First-principles data

We ran PBEsol+D3(BJ) on a (111) film of LiZn (about 11 Å thick, with Cd for the outermost Li) and found that its work function Φ is 4.02 eV.
We ran DFT (r2SCAN) on a neutral Sn interstitial in SnCdTe2 (space group R-3m) (28-atom cell) and found that its D(E) averaged from about 0.4 eV below to about 0.4 eV above E_F is 0.206 states/eV per atom.
We ran DFT-PBEsol on Al1 Ti1 (space group P3̄m1, trigonal) and found that its D(E) averaged from about 0.2 eV below to about 0.2 eV above E_F is 0.780 states/eV per atom and its ⟨v_F⟩ is 3.636 10⁵ m/s.
When Ca2WSeO8 (space group I-4) is calculated with PET-OMAD-S (machine-learned potential), the polycrystalline shear modulus in the Voigt-Reuss-Hill approximation is 36.89 GPa, the VRH-averaged elastic modulus E is 96.62 GPa, the max. Γ phonon freq. (computed cell) is 902.3 cm^-1, the mixing energy relative to CaSeO₄ and CaWO₄ in the I41/a structure is -2.906 meV per atom, the Poisson's ratio (Voigt–Reuss–Hill average) is 0.310 and the longitudinal sound velocity v_l (polycrystalline) is 5.075 km/s.